Simulation summary

* iPrOH adsorbed on amorphous Si3N4 with 4.3 NH2 and 4.3 NH per nm², molecularly adsorbed at 0.86 per nm²: RPBE-D3//r2SCAN+rVV10 (remark: not checked against measurements; one small patch, and a learned potential made the glass; the surface is metastable, as it has a lower form) adsorption energy E_ads (negative = exothermic) -0.85 eV
* CH2F2/a-SiO2 with 4.1 surface OH groups per nm², molecularly adsorbed at 0.69 per nm²: r2SCAN+rVV10 (remark: this method missed its lab check; one small patch, and a learned potential made the glass; the surface is metastable, as it has a lower form) adsorption energy E_ads (negative = exothermic) -0.51 eV